First-principles data

Q: What does MS1 give for LiFeI4 (P2/m, no. 10) (AFM, alternating (010) planes)?
A: The net spin moment is 0.00 Bohr magnetons per atom.

Task: estimate the GGA-PBEsol result for Fe5Ni6Al (Immm, no. 71).
Answer: a-axis lattice constant 3.532 angstrom, unit-cell edge length b 7.031 angstrom, lattice constant c 10.53 angstrom, mass density 8.359 g/cm³ and mean nearest-neighbour distance 2.446 angstrom